Computed values

the intermetallic LiSrBi (100) surface [#62] (slab thickness = 4.0 Å) was studied in WC (remark: doubtful: the cells may differ in a second way, such as a distortion that only some of them made, so their differences needn't come from the stated change), where its calculated energy band gap equals 0.95 eV.
CdMg₃AsSe₂I [#1] was studied in HSE06, where its calculated energy band gap equals 2.39 eV.
InGa2Al3SbP5 [R3] was studied in HSE06, where its calculated energy band gap equals 1.97 eV.
Within PBE0@PBE, ordered Mg₀.₅Zn₀.₅Hf₂O₅ [#38] is found to have a calculated energy band gap of 6.94 eV.
Within LDA, the (110) surface of Ti2CrIr [Fm-3m] (8.6 Å film) is found to have a calculated energy band gap of 0.00 eV.
Within HSE03, the intermetallic V₇W₂Mo₂ (100) surface [#12] (slab thickness = 10.8 Å) is found to have a calculated energy band gap of 0.00 eV.
intermetallic BaNiSn₂ [#166] was studied in r2SCAN, where its calculated energy band gap equals 0.00 eV.
Within GW (G0W0 from HSE06), ordered Ba₀.₅Sr₀.₅WO₄ [#82] is found to have a calculated energy band gap of 7.20 eV.